PBEsol+DMFT at 600 K with a fixed double counting run on Co4Ni [P63/mmc] finished: magnetic ions' share of the states at the poorer edge of the gap by DMFT, taken as 0 if there is no gap or a wide band sets it = 0.00 %